DFT results

intermetallic In<sub>2</sub>CuAu<sub>3</sub>Sn<sub>3</sub> (P3m1) | vdW-DF-C09 | heat of formation: -0.04 eV/atom
intermetallic NbWPtCu (Pmm2) | PET-OMat-S (machine-learned potential) | heat of formation: -0.10 eV/atom
Ti5Co2 (C2/c) | PBEsol | heat of formation: -0.21 eV/atom
C10H8As3O6Ta (C2) | LDA (remark: doubtful: it includes the strain energy of another functional's geometry) | heat of formation: -0.26 eV/atom
CeNiSi (P63/mmc) | vdW-DF2 | heat of formation: -0.70 eV/atom
intermetallic V<sub>2</sub>Al (I4/mmm) | RPA@r²SCAN (remark: doubtful: it includes the strain energy of another functional's geometry) | heat of formation: -0.19 eV/atom
ZrSnS<sub>3</sub>Te (P3m1) | rev-vdW-DF2 | heat of formation: -0.95 eV/atom
SrAg6Si2 (P4/mmm) | SCAN+rVV10 | heat of formation: -0.16 eV/atom
CaGaPb (P63/mmc) | rMS-RPBEl | heat of formation: -0.42 eV/atom
vanadium molybdenum silicide V<sub>5</sub>MoSi<sub>2</sub> (P-4m2) | LDA (remark: doubtful: it includes the strain energy of another functional's geometry) | heat of formation: -0.51 eV/atom
titanium cobalt boride TiCoB<sub>2</sub> (P2<sub>1</sub>/c) | OFR2 (remark: doubtful: it includes the strain energy of another functional's geometry) | heat of formation: -0.56 eV/atom
intermetallic Cd<sub>5</sub>MnPt<sub>6</sub> (Immm) | r²SCAN+rVV10 (remark: doubtful: it includes the strain energy of another functional's geometry) | heat of formation: -0.45 eV/atom
ZrTiSnSe6 (P3m1) | LDA (remark: doubtful: it includes the strain energy of another functional's geometry) | heat of formation: -0.90 eV/atom
iron antimonate (I4<sub>1</sub>md) | PBEsol | heat of formation: -1.41 eV/atom
In<sub>5</sub>NAs<sub>2</sub>Sb<sub>2</sub> (R3m) | r²SCAN+SOC (remark: doubtful: it includes the strain energy of another functional's geometry) | heat of formation: -0.06 eV/atom
GaGeSb (P-3m1) | LAK (remark: doubtful: it includes the strain energy of another functional's geometry) | heat of formation: -0.10 eV/atom
intermetallic CoAu<sub>3</sub>Ta<sub>4</sub> (P-3m1) | OFR2 (remark: doubtful: it includes the strain energy of another functional's geometry) | heat of formation: 0.43 eV/atom
intermetallic Ti<sub>2</sub>Au<sub>3</sub> (Cmcm) | optB88-vdW (remark: doubtful: it includes the strain energy of another functional's geometry) | heat of formation: -0.43 eV/atom
barium nickel platinum oxide Ba<sub>2</sub>NiPtO<sub>6</sub> (P3m1) | WC (remark: doubtful: it includes the strain energy of another functional's geometry) | heat of formation: -1.66 eV/atom
BaPdPb3 (I4mm) | PBEsol | heat of formation: -0.49 eV/atom
intermetallic Cr<sub>2</sub>Ir<sub>2</sub>CoNi (Pm) | MS2 (remark: doubtful: it includes the strain energy of another functional's geometry) | heat of formation: -0.03 eV/atom
intermetallic FeCo<sub>7</sub> (P4/mmm) | PBEsol | heat of formation: 0.02 eV/atom
Li2MgCl4 (Cmmm) | LAK | heat of formation: -2.17 eV/atom
calcium magnesium nitride Ca<sub>6</sub>Mg<sub>2</sub>N (Fm-3m) | PET-OMat-S (machine-learned potential) | heat of formation: -0.32 eV/atom
calcium cadmium platinum germanide Ca<sub>2</sub>CdPt<sub>4</sub>Ge<sub>3</sub> (P-4m2) | LDA | heat of formation: -0.75 eV/atom
yttrium zirconium sulfide Y<sub>2</sub>Zr<sub>2</sub>S<sub>7</sub> (C2/m) | optPBE-vdW (remark: doubtful: it includes the strain energy of another functional's geometry) | heat of formation: -1.85 eV/atom
sodium silver gallium selenide NaAgGa<sub>2</sub>Se<sub>4</sub> (I-42m) | r2SCAN | heat of formation: -0.73 eV/atom
yttrium indium platinum oxide YInPt<sub>2</sub>O<sub>7</sub> (Imma) | BLYP (remark: doubtful: it includes the strain energy of another functional's geometry) | heat of formation: -1.71 eV/atom
ScPtAgAl (F-43m) | MACE-MPA-0 (machine-learned potential) | heat of formation: -0.76 eV/atom
Bi<sub>2</sub>YbO<sub>4</sub>I (P4/mmm) | r2SCAN | heat of formation: -1.81 eV/atom
Co2NiGa (P4/mmm) | r2SCAN | heat of formation: -0.13 eV/atom
Al<sub>2</sub>Mg<sub>2</sub>S<sub>2</sub>Se<sub>3</sub> (P-3m1) | PBEsol+D3 (remark: doubtful: it includes the strain energy of another functional's geometry) | heat of formation: -1.17 eV/atom